DFT results

Formula & Symmetry & System & Method & Remark & Result \\
\hline
monoclinic Ag$_{4}$Cd$_{2}$Sn$_{2}$Te$_{7}$Se & #8 & middle pair & revPBE0 & - & theoretical width of the largest electronic gap close to E$_{F}$ 1.264 eV; theoretical energy separation between the highest filled and lowest empty states 1.264 eV \\
tetragonal CoNi$_{5}$(110) slab & #123 & 6.9 Å film & hybrid DFT (HSE06) & doubtful: it includes the strain energy of another functional's geometry & E$_{surf}$ 1.40 J/m2 \\
rhombohedral ordered In$_{0.5}$Al$_{0.5}$Sb(11$\bar{2}$0) slab & #160 & 4.5 Å film & HSE06@PBE & - & E$_{vac}$ − E$_{CBM}$ 3.50 eV \\
tetragonal Ba$_{2}$TiSe$_{4}$(100) slab & #139 & 9.8 Å film & DFT-PBEsol & - & E$_{surf}$ 0.41 J/m2 \\
rhombohedral Hf$_{2}$V$_{3}$Rh & #166 & neutral vanadium-on-Hf antisite defect, 24-atom cell & DFT (r2SCAN) & - & electronic density of states near the Fermi level (within about 0.4 eV) 0.824 states/eV per atom \\
orthorhombic BaSrNi$_{4}$Zn$_{6}$ & #38 & - & DFT-PBEsol & - & cell volume per atom 17.0 Å^3/atom \\
Cu2GeSSe2 & Cmc21 & - & r²SCAN+rVV10 & - & theoretical E$_{g}$^dir 0.336 eV \\
monoclinic Na$_{5}$NpO$_{6}$ & #12 & - & hybrid DFT (HSE06) & - & theoretical width of the largest electronic gap close to E$_{F}$ 3.292 eV; theoretical energy separation between the highest filled and lowest empty states 3.292 eV \\
BaAu11Zn & C2/m & In substituting for Au (next to 8 Au and 2 Zn), 4.55% In & BLYP & - & electronic density of states near the Fermi level (within about 0.4 eV) 0.284 states/eV per atom \\
MnCr$_{2}$O$_{8}$ & - & freestanding sheet & HSE12 & - & E$_{vac}$ − E$_{CBM}$ 6.86 eV \\
PdSeS & P3m1 & - & HSE06+D3(BJ) & doubtful: it includes the strain energy of another functional's geometry & excess enthalpy over a mechanical mixture of P$\bar{3}$m1 PdSe$_{2}$ and P$\bar{3}$m1 PdS$_{2}$ 3.199 meV/atom \\
orthorhombic cesium bromodiiodide(001) slab & #62 & 4.8 Å film & TASK & - & E$_{vac}$ − E$_{CBM}$ 3.61 eV \\
tetragonal Ta$_{3}$Ge$_{2}$(100) slab & #127 & 6.8 Å film & HSE03 & - & electronic density of states near the Fermi level (within about 0.2 eV) 0.757 states/eV per atom \\
SrCaTe4 & P4/nbm & neutral Sr vacancy, 24-atom cell & hybrid DFT (HSE06) & - & theoretical width of the largest electronic gap close to E$_{F}$ 0.667 eV; theoretical energy separation between the highest filled and lowest empty states 0.000 eV \\
cubic Sr$_{3}$Ni$_{4}$Ge$_{4}$ & #217 & Ge$_{\mathrm{Ni}}^{×}$ defect, 33-atom cell & hybrid DFT (HSE06) & - & electronic density of states near the Fermi level (within about 0.4 eV) 0.406 states/eV per atom \\
ZrCoGe & P4/nmm & (100) surface, 13.3 Å film & DFT (LDA) & - & vacuum work function 4.06 eV \\
tetragonal ZrTi$_{2}$TaN & #123 & - & DFT-PBEsol & doubtful: the cell and its end members may not have kept one structure & excess enthalpy over a mechanical mixture of Pm$\bar{3}$m Ti$_{3}$TaN and Pm$\bar{3}$m Zr$_{3}$TaN 15.10 meV/atom \\
rhombohedral CoPd$_{3}$Ni$_{3}$(11$\bar{2}$0) slab & #160 & 5.2 Å film & DFT-PBEsol & - & E$_{surf}$ 2.13 J/m2 \\
orthorhombic Ba$_{3}$Ga$_{2}$Ge$_{2}$(010) slab & #71 & 10.0 Å film & hybrid DFT (HSE06) & - & electronic density of states near the Fermi level (within about 0.2 eV) 0.523 states/eV per atom \\
tetragonal Cd$_{4}$MnS$_{5}$ & #82 & - & CAM-B3LYP & - & theoretical width of the largest electronic gap close to E$_{F}$ 4.612 eV; theoretical energy separation between the highest filled and lowest empty states 4.612 eV; largest local magnetic moment (spin contribution) 4.449 μ_B \\
monoclinic CuSe$_{2}$Cl & #14 & freestanding sheet, 1 layer & HISS+SOC & - & E$_{vac}$ − E$_{CBM}$ 4.61 eV \\
Ru$_{2}$CoCuAl$_{4}$ & - & thin film exposing the (110) face, about 8 Å thick & DFT (LDA) & - & vacuum work function 4.83 eV \\
Sr3BiO6 & R-3 & neutral Sr-on-Bi antisite (site 2 of 2), 40-atom cell & hybrid DFT (HSE06) & - & electronic density of states near the Fermi level (within about 0.4 eV) 0.815 states/eV per atom \\
hexagonal V$_{4}$AuC$_{2}$S(11$\bar{2}$0) slab & #187 & 7.5 Å film & DFT (r2SCAN) & - & theoretical band-gap energy 0.00 eV \\